the Pt$_{2}$ScSi (132) surface [Cmcm] was studied in r2SCAN meta-GGA, where its surface energy equals 1.76 J/m2.
The (02-21) surface of Y8BiSc18N27 [P-3m1] was studied in r2SCAN meta-GGA, where its surface energy equals 1.48 J/m2.
The (100) surface of K2CuTaO4 [P4/mmm] was studied in r2SCAN meta-GGA (remark: may be polar), where its surface energy equals 0.85 J/m2.
The (103) surface of Fe5Ni2 [I4/mmm] was studied in r2SCAN meta-GGA, where its surface energy equals 2.57 J/m2.
The (310) face of niobium(III) oxide (Nb$_{2}$O$_{3}$) [C2/c] was studied in r2SCAN meta-GGA, where its surface energy equals 1.80 J/m2.
Within r2SCAN meta-GGA, the InCa$_{2}$PN$_{4}$ (210) surface [Pmn2$_{1}$] is found to have a surface energy of 0.92 J/m2.
Within r2SCAN meta-GGA, the MnScSi (0001) surface [P$\bar{6}$2m] is found to have a surface energy of 1.86 J/m2.
Within r2SCAN meta-GGA, the Zn$_{4}$Mg$_{8}$Pr (001) surface [I4/mmm] is found to have a surface energy of 0.98 J/m2.